chd adsorbed on Al-terminated Al3Ti(110) (chd: 1,3-cyclohexadiene) was studied in detailed balance with unit sticking on optB88-vdW//rev-vdW-DF2 (remark: the same calculation in rev-vdW-DF2 missed its lab check on binding energies), where its log10 of the desorption rate constant in s⁻¹ (200 °C) equals 8.5, its log10 of the desorption rate constant in s⁻¹ (300 °C) equals 9.9 and its log10 of the desorption rate constant in s⁻¹ (400 °C) equals 10.8.
adsorbed HfBr3 on Hf/N-terminated HfN(100) was studied in detailed balance with unit sticking on optB88-vdW//rev-vdW-DF2 (remark: the same calculation in rev-vdW-DF2 missed its lab check on binding energies), where its log10 of the desorption rate constant in s⁻¹ (200 °C) equals -27.2, its log10 of the desorption rate constant in s⁻¹ (300 °C) equals -19.3 and its log10 of the desorption rate constant in s⁻¹ (400 °C) equals -13.8.
Within detailed balance with unit sticking on rev-vdW-DF2, MoOBr adsorbed on Si-terminated hexagonal MoSi2(10-11) (remark: this method missed its lab check on binding energies) is found to have a log10 of the desorption rate constant in s⁻¹ (200 °C) of -39.0, a log10 of the desorption rate constant in s⁻¹ (300 °C) of -28.9 and a log10 of the desorption rate constant in s⁻¹ (400 °C) of -21.8.
CH3CH(CH3)OH adsorbed on the W (110) facet was studied in detailed balance with unit sticking on optB88-vdW//rev-vdW-DF2 (remark: the same calculation in rev-vdW-DF2 missed its lab check on binding energies), where its log10 of the desorption rate constant in s⁻¹ (200 °C) equals 5.5, its log10 of the desorption rate constant in s⁻¹ (300 °C) equals 7.4 and its log10 of the desorption rate constant in s⁻¹ (400 °C) equals 8.7.
H2O adsorbed on Ru(10-15) was studied in detailed balance with unit sticking on optB88-vdW//rev-vdW-DF2 (remark: the same calculation in rev-vdW-DF2 missed its lab check on binding energies), where its log10 of the desorption rate constant in s⁻¹ (200 °C) equals 6.7, its log10 of the desorption rate constant in s⁻¹ (300 °C) equals 8.1 and its log10 of the desorption rate constant in s⁻¹ (400 °C) equals 9.0.
Within detailed balance with unit sticking on optB88-vdW//rev-vdW-DF2, C2H2 adsorbed on the Ni (111) facet (remark: the same calculation in rev-vdW-DF2 missed its lab check on binding energies) is found to have a log10 of the desorption rate constant in s⁻¹ (200 °C) of -10.9, a log10 of the desorption rate constant in s⁻¹ (300 °C) of -6.1 and a log10 of the desorption rate constant in s⁻¹ (400 °C) of -2.7.
MoF5 adsorbed on the Mo (111) facet was studied in detailed balance with unit sticking on r2SCAN+rVV10//rev-vdW-DF2 (remark: the same calculation in rev-vdW-DF2 missed its lab check on binding energies; some starts fell apart, so it may be short-lived), where its log10 of the desorption rate constant in s⁻¹ (200 °C) equals -40.2, its log10 of the desorption rate constant in s⁻¹ (300 °C) equals -29.9 and its log10 of the desorption rate constant in s⁻¹ (400 °C) equals -22.7.
Al(EtCp)(CH3)2 adsorbed on Al/Co-terminated CoAl(110) was studied in detailed balance with unit sticking on r2SCAN+rVV10//rev-vdW-DF2 (remark: the same calculation in rev-vdW-DF2 missed its lab check on binding energies; some starts fell apart, so it may be short-lived; the slab's lower magnetic state isn't used), where its log10 of the desorption rate constant in s⁻¹ (200 °C) equals -12.5, its log10 of the desorption rate constant in s⁻¹ (300 °C) equals -6.6 and its log10 of the desorption rate constant in s⁻¹ (400 °C) equals -2.5.
adsorbed CH3NH2 on Ni/Si-terminated NiSi(111) was studied in detailed balance with unit sticking on RPBE//rev-vdW-DF2 (remark: the same calculation in rev-vdW-DF2 missed its lab check on binding energies), where its log10 of the desorption rate constant in s⁻¹ (200 °C) equals 8.6, its log10 of the desorption rate constant in s⁻¹ (300 °C) equals 10.0 and its log10 of the desorption rate constant in s⁻¹ (400 °C) equals 10.9.
Within detailed balance with unit sticking on optB88-vdW//rev-vdW-DF2, CH2NH adsorbed on Si-terminated ZrSi2(021) (axes c < a < b) (remark: the same calculation in rev-vdW-DF2 missed its lab check on binding energies) is found to have a log10 of the desorption rate constant in s⁻¹ (200 °C) of -1.6, a log10 of the desorption rate constant in s⁻¹ (300 °C) of 1.8 and a log10 of the desorption rate constant in s⁻¹ (400 °C) of 4.2.
Within detailed balance with unit sticking on r2SCAN+rVV10//rev-vdW-DF2, C2H2 on the Si-terminated (111) surface of NiSi2 (remark: the same calculation in rev-vdW-DF2 missed its lab check on binding energies) is found to have a log10 of the desorption rate constant in s⁻¹ (200 °C) of -4.6, a log10 of the desorption rate constant in s⁻¹ (300 °C) of -0.8 and a log10 of the desorption rate constant in s⁻¹ (400 °C) of 1.9.
Within detailed balance with unit sticking on RPBE//rev-vdW-DF2, IrCl3 adsorbed on the Ir (111) facet (remark: the same calculation in rev-vdW-DF2 missed its lab check on binding energies) is found to have a log10 of the desorption rate constant in s⁻¹ (200 °C) of -13.1, a log10 of the desorption rate constant in s⁻¹ (300 °C) of -7.6 and a log10 of the desorption rate constant in s⁻¹ (400 °C) of -3.8.